{"formula": "monoclinic Rh2Ge3O10", "sg": "C2/m", "xc": "r²SCAN", "maximum on-site magnetic moment [μB]": 0.34, "μ0M [T]": 0.00, "energy gain of the FM state over the most stable alternative spin configuration [meV per magnetic atom]": -16}
{"formula": "rhombohedral Pa3O6Cl", "sg": "R-3m", "xc": "PBE", "maximum on-site magnetic moment [μB]": 0.59, "μ0M [T]": 0.15, "abs(P(EF)) [%]": 80, "energy gain of the FM state over the most stable alternative spin configuration [meV per magnetic atom]": 0.0}